Calculated properties

Dy2SiTe in R-3m; DFT (PBEsol); Dy d partial density of states at the Fermi level 0.18 per eV per Dy atom